When amorphous silicon aluminum calcium oxynitride (Al/(Si+Al+Ca) = 0.27, Ca/(Si+Al+Ca) = 0.11, N/(N+O) = 0.37) is calculated with r2SCAN+rVV10 (remark: a learned potential made the glass), the vibrational specific heat (harmonic, T = 100 K) is 0.224 J g⁻¹ K⁻¹, the vibrational specific heat (harmonic, T = 150 K) is 0.380 J g⁻¹ K⁻¹, the vibrational specific heat (harmonic, T = 200 K) is 0.516 J g⁻¹ K⁻¹, the vibrational specific heat (harmonic, T = 250 K) is 0.631 J g⁻¹ K⁻¹, the vibrational specific heat (harmonic, T = 300 K) is 0.726 J g⁻¹ K⁻¹ and the vibrational specific heat (harmonic, T = 400 K) is 0.866 J g⁻¹ K⁻¹.
We ran r2SCAN+rVV10 on amorphous Sb22Se78 (remark: a learned potential made the glass) and found that its vibrational specific heat (harmonic, T = 100 K) is 0.213 J g⁻¹ K⁻¹, its vibrational specific heat (harmonic, T = 150 K) is 0.245 J g⁻¹ K⁻¹, its vibrational specific heat (harmonic, T = 200 K) is 0.259 J g⁻¹ K⁻¹, its vibrational specific heat (harmonic, T = 250 K) is 0.267 J g⁻¹ K⁻¹, its vibrational specific heat (harmonic, T = 300 K) is 0.271 J g⁻¹ K⁻¹ and its vibrational specific heat (harmonic, T = 400 K) is 0.276 J g⁻¹ K⁻¹.
When amorphous Hf₀.₈₉Ta₀.₁₁O₂.₀₆ is calculated with r2SCAN+rVV10 (remark: a learned potential made the glass), the vibrational specific heat (harmonic, T = 500 K) is 0.321 J g⁻¹ K⁻¹ and the vibrational specific heat (harmonic, T = 600 K) is 0.332 J g⁻¹ K⁻¹.
We ran r2SCAN+rVV10 on amorphous aluminum boron oxynitride (B/(Al+B) = 0.2, N/(N+O) = 0.24) (remark: a learned potential made the glass) and found that its vibrational specific heat (harmonic, T = 100 K) is 0.225 J g⁻¹ K⁻¹, its vibrational specific heat (harmonic, T = 150 K) is 0.397 J g⁻¹ K⁻¹, its vibrational specific heat (harmonic, T = 200 K) is 0.553 J g⁻¹ K⁻¹, its vibrational specific heat (harmonic, T = 250 K) is 0.685 J g⁻¹ K⁻¹, its vibrational specific heat (harmonic, T = 300 K) is 0.793 J g⁻¹ K⁻¹ and its vibrational specific heat (harmonic, T = 400 K) is 0.948 J g⁻¹ K⁻¹.
We ran r2SCAN+rVV10 on amorphous Hf₀.₈₂Al₀.₁₈O₁.₉₁ (remark: a learned potential made the glass) and found that its vibrational specific heat (harmonic, T = 500 K) is 0.352 J g⁻¹ K⁻¹ and its vibrational specific heat (harmonic, T = 600 K) is 0.365 J g⁻¹ K⁻¹.
When amorphous Si₀.₅P₀.₃K₀.₂O₁.₈₅ is calculated with r2SCAN+rVV10 (remark: a learned potential made the glass), the vibrational specific heat (harmonic, T = 100 K) is 0.306 J g⁻¹ K⁻¹, the vibrational specific heat (harmonic, T = 150 K) is 0.443 J g⁻¹ K⁻¹, the vibrational specific heat (harmonic, T = 200 K) is 0.556 J g⁻¹ K⁻¹, the vibrational specific heat (harmonic, T = 250 K) is 0.650 J g⁻¹ K⁻¹, the vibrational specific heat (harmonic, T = 300 K) is 0.728 J g⁻¹ K⁻¹ and the vibrational specific heat (harmonic, T = 400 K) is 0.848 J g⁻¹ K⁻¹.
When amorphous Sb49In19Te32 is calculated with r2SCAN+rVV10 (remark: a learned potential made the glass), the vibrational specific heat (harmonic, T = 100 K) is 0.172 J g⁻¹ K⁻¹, the vibrational specific heat (harmonic, T = 150 K) is 0.188 J g⁻¹ K⁻¹, the vibrational specific heat (harmonic, T = 200 K) is 0.195 J g⁻¹ K⁻¹, the vibrational specific heat (harmonic, T = 250 K) is 0.198 J g⁻¹ K⁻¹, the vibrational specific heat (harmonic, T = 300 K) is 0.200 J g⁻¹ K⁻¹ and the vibrational specific heat (harmonic, T = 400 K) is 0.202 J g⁻¹ K⁻¹.
We ran r2SCAN+rVV10 on amorphous Si₀.₃₇Sb₀.₂Te₀.₄₃ (remark: a learned potential made the glass) and found that its vibrational specific heat (harmonic, T = 100 K) is 0.178 J g⁻¹ K⁻¹, its vibrational specific heat (harmonic, T = 150 K) is 0.213 J g⁻¹ K⁻¹, its vibrational specific heat (harmonic, T = 200 K) is 0.234 J g⁻¹ K⁻¹, its vibrational specific heat (harmonic, T = 250 K) is 0.247 J g⁻¹ K⁻¹, its vibrational specific heat (harmonic, T = 300 K) is 0.255 J g⁻¹ K⁻¹ and its vibrational specific heat (harmonic, T = 400 K) is 0.265 J g⁻¹ K⁻¹.
When amorphous Ge₀.₄Te₀.₅₃S₀.₀₇ is calculated with r2SCAN+rVV10 (remark: a learned potential made the glass), the vibrational specific heat (harmonic, T = 500 K) is 0.249 J g⁻¹ K⁻¹ and the vibrational specific heat (harmonic, T = 600 K) is 0.250 J g⁻¹ K⁻¹.
When amorphous In68Sn23Si9 oxide is calculated with r2SCAN+rVV10 (remark: a learned potential made the glass), the vibrational specific heat (harmonic, T = 500 K) is 0.440 J g⁻¹ K⁻¹ and the vibrational specific heat (harmonic, T = 600 K) is 0.455 J g⁻¹ K⁻¹.
We ran r2SCAN+rVV10 on amorphous Si₀.₆₄Al₀.₃₆O₁.₈₂ (remark: a learned potential made the glass) and found that its vibrational specific heat (harmonic, T = 500 K) is 0.985 J g⁻¹ K⁻¹ and its vibrational specific heat (harmonic, T = 600 K) is 1.05 J g⁻¹ K⁻¹.
When amorphous Hf₀.₆₁Ba₀.₃₉O₁.₆₁ is calculated with r2SCAN+rVV10 (remark: a learned potential made the glass), the vibrational specific heat (harmonic, T = 500 K) is 0.316 J g⁻¹ K⁻¹ and the vibrational specific heat (harmonic, T = 600 K) is 0.325 J g⁻¹ K⁻¹.
We ran r2SCAN+rVV10 on amorphous Si₀.₆₇La₀.₃₃O₁.₈₃ (remark: a learned potential made the glass) and found that its vibrational specific heat (harmonic, T = 100 K) is 0.209 J g⁻¹ K⁻¹, its vibrational specific heat (harmonic, T = 150 K) is 0.306 J g⁻¹ K⁻¹, its vibrational specific heat (harmonic, T = 200 K) is 0.383 J g⁻¹ K⁻¹, its vibrational specific heat (harmonic, T = 250 K) is 0.445 J g⁻¹ K⁻¹, its vibrational specific heat (harmonic, T = 300 K) is 0.495 J g⁻¹ K⁻¹ and its vibrational specific heat (harmonic, T = 400 K) is 0.570 J g⁻¹ K⁻¹.
When amorphous Hf80Al11Zr9 oxynitride with 19% N is calculated with r2SCAN+rVV10 (remark: a learned potential made the glass), the vibrational specific heat (harmonic, T = 100 K) is 0.117 J g⁻¹ K⁻¹, the vibrational specific heat (harmonic, T = 150 K) is 0.175 J g⁻¹ K⁻¹, the vibrational specific heat (harmonic, T = 200 K) is 0.222 J g⁻¹ K⁻¹, the vibrational specific heat (harmonic, T = 250 K) is 0.258 J g⁻¹ K⁻¹, the vibrational specific heat (harmonic, T = 300 K) is 0.285 J g⁻¹ K⁻¹ and the vibrational specific heat (harmonic, T = 400 K) is 0.319 J g⁻¹ K⁻¹.
We ran r2SCAN+rVV10 on amorphous As₀.₁₇Te₀.₆₄Se₀.₁₉ (remark: a learned potential made the glass) and found that its vibrational specific heat (harmonic, T = 100 K) is 0.184 J g⁻¹ K⁻¹, its vibrational specific heat (harmonic, T = 150 K) is 0.205 J g⁻¹ K⁻¹, its vibrational specific heat (harmonic, T = 200 K) is 0.214 J g⁻¹ K⁻¹, its vibrational specific heat (harmonic, T = 250 K) is 0.219 J g⁻¹ K⁻¹, its vibrational specific heat (harmonic, T = 300 K) is 0.222 J g⁻¹ K⁻¹ and its vibrational specific heat (harmonic, T = 400 K) is 0.224 J g⁻¹ K⁻¹.
We ran r2SCAN+rVV10 on amorphous Zr₀.₃₆La₀.₂₆Nb₀.₂₃Y₀.₁₅O₁.₉₁ (remark: a learned potential made the glass) and found that its vibrational specific heat (harmonic, T = 500 K) is 0.488 J g⁻¹ K⁻¹ and its vibrational specific heat (harmonic, T = 600 K) is 0.503 J g⁻¹ K⁻¹.
We ran r2SCAN+rVV10 on amorphous aluminum silicon oxynitride (Si/(Al+Si) = 0.05, N/(N+O) = 0.23) (remark: a learned potential made the glass) and found that its vibrational specific heat (harmonic, T = 500 K) is 1.01 J g⁻¹ K⁻¹ and its vibrational specific heat (harmonic, T = 600 K) is 1.07 J g⁻¹ K⁻¹.
We ran r2SCAN+rVV10 on amorphous silicon aluminum oxynitride (Al/(Si+Al) = 0.48, N/(N+O) = 0.16) (remark: a learned potential made the glass) and found that its vibrational specific heat (harmonic, T = 500 K) is 0.988 J g⁻¹ K⁻¹ and its vibrational specific heat (harmonic, T = 600 K) is 1.05 J g⁻¹ K⁻¹.
We ran r2SCAN+rVV10 on amorphous Ge27Ag18Te30Se25 (remark: a learned potential made the glass) and found that its vibrational specific heat (harmonic, T = 500 K) is 0.254 J g⁻¹ K⁻¹ and its vibrational specific heat (harmonic, T = 600 K) is 0.255 J g⁻¹ K⁻¹.
We ran r2SCAN+rVV10 on amorphous Si64C29O7 at 2.610 g/cm³ (remark: a learned potential made the glass) and found that its vibrational specific heat (harmonic, T = 500 K) is 0.936 J g⁻¹ K⁻¹ and its vibrational specific heat (harmonic, T = 600 K) is 0.981 J g⁻¹ K⁻¹.
When amorphous Si69P16B15 oxide is calculated with r2SCAN+rVV10 (remark: a learned potential made the glass; the cells have voids), the vibrational specific heat (harmonic, T = 100 K) is 0.273 J g⁻¹ K⁻¹, the vibrational specific heat (harmonic, T = 150 K) is 0.420 J g⁻¹ K⁻¹, the vibrational specific heat (harmonic, T = 200 K) is 0.547 J g⁻¹ K⁻¹, the vibrational specific heat (harmonic, T = 250 K) is 0.654 J g⁻¹ K⁻¹, the vibrational specific heat (harmonic, T = 300 K) is 0.746 J g⁻¹ K⁻¹ and the vibrational specific heat (harmonic, T = 400 K) is 0.889 J g⁻¹ K⁻¹.
We ran DFT (r2SCAN) on amorphous Fe62P17Co14Ni7 (remark: a learned potential made the glass; some cells are partly ordered) and found that its vibrational specific heat (harmonic, T = 100 K) is 0.250 J g⁻¹ K⁻¹, its vibrational specific heat (harmonic, T = 150 K) is 0.340 J g⁻¹ K⁻¹, its vibrational specific heat (harmonic, T = 200 K) is 0.389 J g⁻¹ K⁻¹, its vibrational specific heat (harmonic, T = 250 K) is 0.416 J g⁻¹ K⁻¹, its vibrational specific heat (harmonic, T = 300 K) is 0.433 J g⁻¹ K⁻¹ and its vibrational specific heat (harmonic, T = 400 K) is 0.450 J g⁻¹ K⁻¹.
We ran r2SCAN+rVV10 on amorphous Ta₀.₃₁Ti₀.₃₁Si₀.₁₇Te₀.₂₁O₂.₁₆ (remark: a learned potential made the glass) and found that its vibrational specific heat (harmonic, T = 500 K) is 0.498 J g⁻¹ K⁻¹ and its vibrational specific heat (harmonic, T = 600 K) is 0.518 J g⁻¹ K⁻¹.
When amorphous Sn₀.₈Zn₀.₂Ox is calculated with r2SCAN+rVV10 (remark: a learned potential made the glass), the vibrational specific heat (harmonic, T = 500 K) is 0.456 J g⁻¹ K⁻¹ and the vibrational specific heat (harmonic, T = 600 K) is 0.471 J g⁻¹ K⁻¹.